Relaxed structures from a DFT study of the (10-15)[1-210] symmetric tilt grain boundary in hcp Ti

They can include metastable forms and reference structures, such as a clean host or a free molecule. Learned potentials proposed many of the starting structures, and made any amorphous part.

One form of the boundary (Ti60), relaxed in r2SCAN:
60
Lattice="2.9357 0 0 -1.4679 13.5318 0 0 0 26.1505" pbc="T T T"
Ti 0.372 8.549 0.07
Ti 1.871 3.873 0.641
Ti 1.616 10.941 1.034
Ti 0.54 6.119 1.746
Ti 0.535 13.375 2.169
Ti 0.386 2.281 2.312
Ti -0.903 8.381 2.474
Ti 2.107 4.343 3.53
Ti -0.094 11.109 3.473
Ti 1.298 1.615 4.528
Ti 1.12 9.047 4.691
Ti -0.199 6.609 4.834
Ti 1.274 12.885 5.256
Ti 0.882 4.175 5.969
Ti -0.331 10.639 6.361
Ti 2.573 1.783 6.933
Ti 1.088 8.065 7.043
Ti -0.287 12.972 7.782
Ti -0.464 5.748 7.889
Ti 1.11 3.39 8.775
Ti 1.13 10.575 8.758
Ti -0.371 8.103 9.466
Ti 2.622 1.008 9.689
Ti 1.047 5.758 10.388
Ti -0.362 12.195 10.611
Ti 2.56 3.375 11.303
Ti 1.072 9.723 11.319
Ti 1.198 1.018 12.189
Ti -0.447 7.326 12.296
Ti 1.114 12.233 13.035
Ti 1.096 4.983 13.145
Ti -0.403 9.659 13.717
Ti -0.148 2.59 14.109
Ti 0.928 7.413 14.822
Ti 0.933 0.157 15.244
Ti 1.082 11.251 15.387
Ti 2.371 5.151 15.549
Ti 1.562 2.423 16.548
Ti -0.64 9.189 16.605
Ti 0.169 11.917 17.603
Ti 0.348 4.485 17.766
Ti 1.667 6.923 17.909
Ti 0.194 0.647 18.331
Ti 0.586 9.356 19.044
Ti 1.798 2.893 19.436
Ti -1.106 11.749 20.008
Ti 0.38 5.467 20.118
Ti 1.755 0.56 20.857
Ti 1.932 7.784 20.964
Ti 0.338 2.957 21.834
Ti 0.358 10.141 21.85
Ti 1.839 5.429 22.541
Ti -1.155 12.524 22.765
Ti 0.421 7.774 23.464
Ti 1.83 1.337 23.687
Ti 0.396 3.809 24.394
Ti -1.092 10.156 24.378
Ti 0.27 12.513 25.264
Ti 1.915 6.206 25.371
Ti 0.354 1.299 26.11

One form of the boundary (Ti58), relaxed in r2SCAN:
{"group": "P2_1", "cell": {"a": 2.936, "b": 25.295, "c": 13.611, "beta": 96.19}, "sites": [["Ti", "2a", 0.004, 0.2738, 0.6192], ["Ti", "2a", 0.0185, 0.1788, 0.6801], ["Ti", "2a", 0.0254, 0.5787, 0.5635], ["Ti", "2a", 0.0705, 0.903, 0.5444], ["Ti", "2a", 0.0854, 0.4454, 0.7494], ["Ti", "2a", 0.0941, 0.3362, 0.8078], ["Ti", "2a", 0.115, 0.0017, 0.6029], ["Ti", "2a", 0.1277, 0.7357, 0.6591], ["Ti", "2a", 0.1512, 0.1916, 0.9749], ["Ti", "2a", 0.1682, 0.5046, 0.9181], ["Ti", "2a", 0.1805, 0.5375, 0.2149], ["Ti", "2a", 0.185, 0.8303, 0.7349], ["Ti", "2a", 0.213, 0.0758, 0.9717], ["Ti", "2a", 0.2181, 0.3672, 0.0981], ["Ti", "2a", 0.2248, 0.6297, 0.8735], ["Ti", "2a", 0.2609, 0.2431, 0.1557], ["Ti", "2a", 0.3217, 0.9671, 0.9023], ["Ti", "2a", 0.3243, 0.4279, 0.2718], ["Ti", "2a", 0.335, 0.9054, 0.074], ["Ti", "2a", 0.337, 0.7926, 0.0138], ["Ti", "2a", 0.3849, 0.1475, 0.3043], ["Ti", "2a", 0.3931, 0.046, 0.2485], ["Ti", "2a", 0.4038, 0.1871, 0.5013], ["Ti", "2a", 0.4047, 0.7409, 0.1909], ["Ti", "2a", 0.4166, 0.593, 0.3878], ["Ti", "2a", 0.4286, 0.3097, 0.4525], ["Ti", "2a", 0.474, 0.6323, 0.1682], ["Ti", "2a", 0.4868, 0.8695, 0.3691], ["Ti", "2a", 0.4976, 0.9804, 0.4237]]}

One form of the boundary (Ti62), relaxed in r2SCAN:
62
Lattice="2.9357 0 0 -1.4679 13.5318 0 0 0 27.0441" pbc="T T T"
Ti 1.197 12.128 0.35
Ti 1.246 4.806 0.466
Ti -0.155 7.314 0.991
Ti 1.218 1.005 1.443
Ti 1.27 9.56 1.907
Ti -0.228 3.307 2.672
Ti -0.253 12.149 2.751
Ti 1.304 5.819 2.871
Ti 2.657 0.857 3.99
Ti -0.448 7.987 4.101
Ti 1.17 10.395 4.307
Ti -0.007 5.393 5.133
Ti 1.357 2.927 5.514
Ti -0.426 12.439 5.485
Ti 0.129 9.368 6.458
Ti -0.064 0.818 6.902
Ti 1.544 7.04 7.008
Ti 0.08 4.54 7.659
Ti 0.557 11.724 7.848
Ti 1.612 2.301 8.697
Ti 1.732 9.337 8.81
Ti 0.179 6.975 9.488
Ti -1.054 13.359 9.584
Ti 1.619 4.578 10.179
Ti 0.246 10.998 10.604
Ti 0.171 2.195 11.189
Ti 1.674 8.595 11.511
Ti 0.172 6.158 12.109
Ti 0.283 13.344 12.096
Ti 1.678 3.812 13.023
Ti 1.72 10.989 13.094
Ti 0.271 1.404 13.872
Ti 0.222 8.726 13.988
Ti 1.623 6.217 14.513
Ti 0.249 12.527 14.965
Ti 0.198 3.972 15.429
Ti 1.696 10.225 16.194
Ti 1.721 1.383 16.273
Ti 0.163 7.713 16.393
Ti -1.189 12.675 17.512
Ti 1.916 5.545 17.623
Ti 0.298 3.137 17.829
Ti 1.475 8.139 18.655
Ti 1.894 1.093 19.007
Ti 0.111 10.605 19.036
Ti 1.339 4.163 19.98
Ti 1.532 12.714 20.424
Ti -0.076 6.492 20.53
Ti 1.388 8.992 21.181
Ti 0.911 1.807 21.37
Ti -0.144 11.231 22.219
Ti -0.265 4.195 22.332
Ti 1.289 6.557 23.01
Ti 2.522 0.173 23.107
Ti -0.151 8.954 23.701
Ti 1.222 2.534 24.127
Ti 1.297 11.337 24.712
Ti -0.207 4.937 25.033
Ti 1.184 0.188 25.618
Ti 1.296 7.373 25.631
Ti -0.21 9.719 26.545
Ti -0.252 2.543 26.616

One form of the boundary (Ti62), relaxed in r2SCAN:
62
Lattice="2.9357 0 0 -1.4679 13.5318 0 0 0 26.9498" pbc="T T T"
Ti -0.571 7.602 0.034
Ti 1.079 2.882 0.92
Ti 0.919 9.921 0.973
Ti -0.573 5.287 1.604
Ti -0.465 12.281 1.749
Ti 0.842 7.598 2.578
Ti 2.698 1.223 2.679
Ti -0.656 9.99 3.473
Ti 0.735 3.751 3.591
Ti 0.898 12.341 4.102
Ti 2.232 6.129 4.535
Ti 1.492 1.455 5.007
Ti 0.753 8.358 5.337
Ti 2.217 4.146 6.088
Ti 0.369 10.784 6.394
Ti -1.218 13.161 6.518
Ti 0.669 2.345 7.459
Ti 0.616 6.312 7.508
Ti -0.911 8.763 7.795
Ti 1.912 0.274 8.689
Ti 2.04 4.277 8.996
Ti -0.984 11.383 8.953
Ti 0.523 9.19 10.091
Ti 0.474 2.032 10.258
Ti 2.039 6.725 10.3
Ti 0.467 12.953 11.069
Ti 0.567 4.421 11.562
Ti -0.994 10.67 11.987
Ti 0.575 8.181 12.542
Ti 1.988 2.008 12.61
Ti 2.039 5.93 13.508
Ti -0.986 13.062 13.46
Ti 0.549 3.61 14.448
Ti 0.389 10.65 14.395
Ti -0.895 8.245 15.079
Ti 1.933 1.251 15.224
Ti 0.625 5.934 16.052
Ti -1.23 12.309 16.154
Ti 2.124 3.542 16.948
Ti 0.733 9.781 17.066
Ti 0.57 1.19 17.577
Ti -0.765 7.403 18.01
Ti -0.024 12.077 18.482
Ti 0.715 5.174 18.812
Ti -0.749 9.386 19.563
Ti 1.098 2.748 19.869
Ti 2.686 0.371 19.993
Ti 0.798 11.187 20.934
Ti 0.852 7.22 20.983
Ti 2.379 4.769 21.27
Ti -0.444 13.258 22.164
Ti 2.451 2.149 22.428
Ti -0.573 9.255 22.471
Ti 0.945 4.342 23.566
Ti 0.994 11.5 23.733
Ti -0.572 6.807 23.775
Ti 1.001 0.579 24.544
Ti 0.901 9.111 25.036
Ti 2.462 2.861 25.462
Ti 0.893 5.351 26.017
Ti -0.52 11.524 26.085
Ti 2.454 0.469 26.935

The cleaved cell (Ti60), relaxed in r2SCAN:
60
Lattice="2.9357 0 0 -1.4679 13.5318 0 0 0 39.1505" pbc="T T F"
Ti 0.949 2.832 7.066
Ti -0.517 8.54 7.202
Ti 2.421 0.206 7.704
Ti 0.947 6.057 7.824
Ti -0.511 11.18 8.538
Ti 2.418 3.96 9.013
Ti 0.954 8.786 9.434
Ti 0.953 1.555 9.585
Ti -0.521 6.415 10.231
Ti 0.958 12.718 10.334
Ti -0.516 10.409 11.335
Ti 0.946 4.057 11.383
Ti 2.418 1.652 12.115
Ti 0.933 8.014 12.176
Ti -0.487 12.801 12.908
Ti -0.53 5.681 13.16
Ti 0.966 10.404 13.798
Ti 0.956 3.233 14.013
Ti -0.55 8.018 14.662
Ti 2.503 0.834 14.822
Ti 0.909 5.689 15.629
Ti -0.49 12.014 15.696
Ti 2.388 3.181 16.469
Ti 0.87 9.596 16.521
Ti 1.127 0.794 17.293
Ti -0.596 7.215 17.591
Ti 1.067 12.032 18.11
Ti 0.903 4.859 18.19
Ti -0.625 9.312 19.022
Ti -0.074 2.305 19.214
Ti 2.19 4.572 20.436
Ti 0.725 7.088 20.432
Ti 0.746 11.114 20.439
Ti -0.724 13.494 20.441
Ti 1.585 2.306 21.673
Ti -0.85 9.284 21.83
Ti 0.534 4.807 22.704
Ti 0.355 12.008 22.754
Ti 2.028 7.165 23.26
Ti 0.31 0.776 23.545
Ti 0.581 9.526 24.348
Ti 1.983 3.168 24.48
Ti -1.013 11.975 25.153
Ti 0.528 5.648 25.279
Ti 1.866 0.86 26.006
Ti 1.995 7.973 26.225
Ti 0.48 3.207 26.951
Ti 0.466 10.364 27.013
Ti 1.971 5.619 27.748
Ti -1.024 12.767 27.786
Ti 0.513 7.888 28.812
Ti 1.967 1.604 28.931
Ti 0.5 3.994 29.65
Ti -0.977 10.261 29.551
Ti 0.461 12.66 30.139
Ti 1.973 6.35 30.604
Ti 0.482 1.201 31.337
Ti 0.481 8.913 31.435
Ti 1.961 3.698 31.879
Ti -1.023 11.527 32.085

The cleaved cell (Ti60), relaxed in r2SCAN:
60
Lattice="2.9357 0 0 -1.4679 13.5318 0 0 0 39.1505" pbc="T T F"
Ti 1.259 9.597 7.066
Ti 1.258 1.775 7.202
Ti -0.212 6.974 7.704
Ti 1.262 12.822 7.823
Ti 1.252 4.414 8.538
Ti -0.208 10.724 9.012
Ti -0.212 2.021 9.435
Ti 1.257 8.321 9.586
Ti -0.206 13.181 10.229
Ti -0.216 5.952 10.335
Ti 1.258 3.642 11.336
Ti 1.262 10.822 11.382
Ti -0.209 8.417 12.116
Ti 2.743 1.246 12.174
Ti 1.229 6.034 12.909
Ti -0.197 12.445 13.159
Ti -0.224 3.637 13.799
Ti 1.253 9.998 14.014
Ti 1.289 1.25 14.661
Ti -0.292 7.599 14.822
Ti 1.298 12.453 15.629
Ti 1.232 5.247 15.697
Ti -0.133 2.827 16.521
Ti -0.179 9.946 16.47
Ti 1.084 7.559 17.292
Ti 1.334 0.446 17.591
Ti -0.321 5.263 18.112
Ti 1.308 11.624 18.191
Ti 1.361 2.545 19.024
Ti -0.654 9.067 19.215
Ti 0.011 0.318 20.435
Ti -0.018 4.346 20.443
Ti 1.457 6.725 20.44
Ti 0.02 11.333 20.437
Ti 0.627 9.07 21.675
Ti 1.582 2.514 21.83
Ti 1.67 11.577 22.704
Ti 0.391 5.242 22.754
Ti 1.64 0.401 23.265
Ti 1.902 7.541 23.544
Ti 0.15 2.763 24.349
Ti 0.221 9.935 24.477
Ti 1.749 5.211 25.153
Ti -1.262 12.415 25.281
Ti 0.341 7.628 26.006
Ti 1.674 1.21 26.226
Ti 1.724 9.973 26.949
Ti 0.27 3.602 27.014
Ti 0.231 12.386 27.748
Ti 1.762 6.006 27.787
Ti 0.22 1.124 28.813
Ti 0.237 8.374 28.931
Ti 1.711 3.497 29.551
Ti 1.702 10.764 29.649
Ti 0.277 5.896 30.139
Ti 0.228 13.117 30.606
Ti 1.723 7.967 31.336
Ti 0.255 2.152 31.436
Ti 0.242 10.464 31.878
Ti 1.762 4.763 32.084

The cleaved cell (Ti60, net moment 6.1 μB), relaxed in r2SCAN under constraints:
60
Lattice="2.9357 0 0 -1.4679 13.5318 0 0 0 39.1505" pbc="T T F"
Ti -0.364 11.692 6.652
Ti 1.095 9.194 7.318
Ti 1.093 1.493 7.514
Ti -0.384 6.581 8.12
Ti 1.104 12.912 8.571
Ti 1.078 4.103 9.019
Ti -0.378 10.515 9.232
Ti 2.55 1.816 9.882
Ti 1.081 8.104 9.9
Ti -0.39 5.713 10.776
Ti -0.353 12.946 10.94
Ti 1.099 10.551 11.718
Ti 1.103 3.397 11.782
Ti -0.387 8.121 12.48
Ti 2.609 1.048 12.726
Ti 1.047 5.758 13.387
Ti -0.362 12.195 13.61
Ti 2.56 3.375 14.301
Ti 1.072 9.723 14.318
Ti 1.198 1.018 15.188
Ti -0.447 7.326 15.295
Ti 1.114 12.233 16.034
Ti 1.096 4.983 16.144
Ti -0.403 9.659 16.715
Ti -0.148 2.59 17.108
Ti 0.928 7.413 17.82
Ti 0.933 0.157 18.243
Ti 1.082 11.251 18.386
Ti 2.371 5.151 18.548
Ti 1.562 2.423 19.547
Ti -0.64 9.189 19.604
Ti 0.169 11.917 20.602
Ti 0.348 4.485 20.765
Ti 1.667 6.923 20.908
Ti 0.194 0.647 21.33
Ti 0.586 9.356 22.043
Ti 1.798 2.893 22.435
Ti -1.106 11.749 23.007
Ti 0.38 5.467 23.117
Ti 1.755 0.56 23.856
Ti 1.932 7.784 23.963
Ti 0.338 2.957 24.833
Ti 0.358 10.141 24.849
Ti 1.839 5.429 25.54
Ti -1.155 12.524 25.763
Ti 0.408 7.814 26.425
Ti 1.814 1.356 26.671
Ti 0.365 3.785 27.432
Ti -1.098 10.163 27.368
Ti 1.849 6.18 28.21
Ti 0.344 12.479 28.374
Ti 0.347 1.338 29.251
Ti 0.348 8.582 29.269
Ti 1.823 3.749 29.919
Ti -1.124 10.869 30.132
Ti 0.37 6.146 30.58
Ti 0.349 13.347 31.031
Ti 1.827 8.259 31.637
Ti 0.361 2.428 31.833
Ti 1.838 4.926 32.498

The cleaved cell (Ti60, net moment 3.6 μB), relaxed in r2SCAN under constraints:
60
Lattice="2.9357 0 0 -1.4679 13.5318 0 0 0 39.1505" pbc="T T F"
Ti 1.105 1.901 6.708
Ti -0.391 6.733 7.377
Ti 1.112 13.028 7.41
Ti 1.069 4.25 8.166
Ti -0.378 10.46 8.274
Ti 2.56 1.827 9.002
Ti 1.077 8.151 9.219
Ti -0.355 12.893 9.748
Ti -0.397 5.737 9.981
Ti 1.099 10.541 10.677
Ti 1.106 3.39 10.92
Ti -0.387 8.133 11.628
Ti 2.61 0.997 11.793
Ti 1.047 5.758 12.469
Ti -0.362 12.195 12.692
Ti 2.56 3.375 13.383
Ti 1.072 9.723 13.399
Ti 1.198 1.018 14.269
Ti -0.447 7.326 14.376
Ti 1.114 12.233 15.115
Ti 1.096 4.983 15.225
Ti -0.403 9.659 15.797
Ti -0.148 2.59 16.189
Ti 0.928 7.413 16.902
Ti 0.933 0.157 17.324
Ti 1.082 11.251 17.467
Ti 2.371 5.151 17.63
Ti 1.562 2.423 18.628
Ti -0.64 9.189 18.685
Ti 0.169 11.917 19.684
Ti 0.348 4.485 19.846
Ti 1.667 6.923 19.989
Ti 0.194 0.647 20.411
Ti 0.586 9.356 21.124
Ti 1.798 2.893 21.517
Ti -1.106 11.749 22.088
Ti 0.38 5.467 22.198
Ti 1.755 0.56 22.937
Ti 1.932 7.784 23.044
Ti 0.338 2.957 23.914
Ti 0.358 10.141 23.931
Ti 1.839 5.429 24.622
Ti -1.155 12.524 24.845
Ti 0.409 7.775 25.498
Ti 1.814 1.381 25.776
Ti -1.099 10.193 26.395
Ti 0.366 3.806 26.556
Ti 0.341 12.557 27.345
Ti 1.845 6.172 27.372
Ti 0.363 8.561 28.16
Ti 0.345 1.326 28.358
Ti 1.824 3.748 29.149
Ti -1.126 10.974 29.235
Ti 0.366 6.133 29.862
Ti 0.348 13.257 30.127
Ti 1.836 8.528 30.529
Ti 0.359 2.254 30.959
Ti 0.356 10.622 31.603
Ti 1.834 4.82 31.77
Ti 0.367 7.313 32.443

The cleaved cell (Ti34, net moment 10.6 μB), relaxed in r2SCAN:
34
Lattice="2.9357 0 0 1.4679 13.5318 0 0 0 27.8149" pbc="T T F"
Ti 2.933 6.399 7.075
Ti 1.465 0.68 7.196
Ti 1.465 9.013 7.721
Ti 2.933 3.158 7.831
Ti 2.933 11.567 8.554
Ti 1.465 5.265 9.018
Ti 2.933 0.448 9.422
Ti 2.933 7.667 9.604
Ti 1.465 2.814 10.236
Ti 1.465 10.028 10.353
Ti 2.933 12.348 11.321
Ti 2.933 5.176 11.387
Ti 1.465 7.571 12.138
Ti 2.933 1.213 12.176
Ti 2.933 9.938 12.949
Ti 1.465 3.56 13.163
Ti 1.465 12.339 13.773
Ti 2.933 5.98 14.042
Ti 1.465 1.227 14.652
Ti 1.465 8.381 14.866
Ti 2.933 3.574 15.639
Ti 2.933 10.749 15.677
Ti 1.465 13.143 16.428
Ti 1.465 5.971 16.494
Ti 2.933 8.291 17.461
Ti 1.465 1.973 17.579
Ti 1.465 10.652 18.211
Ti 2.933 4.339 18.393
Ti 2.933 13.054 18.797
Ti 1.465 6.752 19.261
Ti 2.933 1.629 19.984
Ti 2.933 9.306 20.094
Ti 1.465 4.107 20.619
Ti 1.465 11.92 20.74
